Q: What does DFT-r2SCAN give for TaV4N5 [P-6m2]?
A: The formation energy from the elements is -1.30 eV per atom.

Q: What does DFT-PBE give for CrNi4Cu2Sb [I4/mmm]?
A: The formation energy from the elements is 0.04 eV per atom.

Task: estimate the DFT-PBE result for TiZnSb [P4/nmm, No. 129].
Answer: formation energy from the elements -0.16 eV per atom

Q: What does DFT-PBE give for La5Pb3I [P63/mcm]?
A: The formation energy from the elements is -0.76 eV per atom.

Q: What does r2SCAN+rVV10 give for CdMnSe2 [I-42d, No. 122]?
A: The formation energy from the elements is -0.81 eV per atom.

Task: estimate the r2SCAN+rVV10 result for RbLuMgSe3 [Cmcm].
Answer: formation energy from the elements -1.77 eV per atom

Q: What does DFT-r2SCAN give for samarium arsenate [I4_1/amd, No. 141]?
A: The formation energy from the elements is -2.59 eV per atom.

Task: estimate the r2SCAN+rVV10 result for carbonyl sulfide [R3m, No. 160].
Answer: formation energy from the elements -0.53 eV per atom

Q: What does DFT-r2SCAN give for Ca2CrMoO6 [P21/c]?
A: The formation energy from the elements is -2.76 eV per atom.

Task: estimate the r2SCAN+U result for maxwellite-type NaFe(SO4)F.
Answer: formation energy from the elements -2.01 eV per atom

Q: What does DFT-PBE give for Fe2NiAl [F-43m]?
A: The formation energy from the elements is -0.28 eV per atom.

Task: estimate the HSE06+D3 result for CuPt3O6 [Cmmm].
Answer: formation energy from the elements -0.49 eV per atom

Q: What does DFT-r2SCAN give for Mn6Fe3Ga [I4_1md, No. 109]?
A: The formation energy from the elements is 0.00 eV per atom.

Task: estimate the DFT-PBE result for vacancy-ordered double perovskite rubidium hexachloropalladate.
Answer: formation energy from the elements -1.23 eV per atom

Task: estimate the r2SCAN+rVV10 result for WSeICl2 [Immm].
Answer: formation energy from the elements -0.76 eV per atom

Task: estimate the DFT-r2SCAN result for Li4MgAs2 [R3m].
Answer: formation energy from the elements -0.83 eV per atom

Q: What does DFT-r2SCAN give for LaYCl6 [P-3, No. 147]?
A: The formation energy from the elements is -2.69 eV per atom.

Q: What does DFT-r2SCAN give for gadolinium ditelluride [P4/nmm, No. 129]?
A: The formation energy from the elements is -1.36 eV per atom.

Task: estimate the PBE+U result for CaLa3Co4O12 [Im-3, No. 204].
Answer: formation energy from the elements -2.31 eV per atom

Task: estimate the DFT-r2SCAN result for BaMnSb2 [P4/nmm].
Answer: formation energy from the elements -0.82 eV per atom

Task: estimate the DFT-PBE result for Mg7Bi [P-6m2].
Answer: formation energy from the elements -0.04 eV per atom

Q: What does r2SCAN+rVV10 give for CsNa2BeCl5 [I4/mcm, No. 140]?
A: The formation energy from the elements is -2.02 eV per atom.

Task: estimate the DFT-r2SCAN result for Zn2Mo3O8 [P3m1].
Answer: formation energy from the elements -1.93 eV per atom

Task: estimate the rev-vdW-DF2 result for TlBiO2 [P4mm, No. 99].
Answer: formation energy from the elements -1.02 eV per atom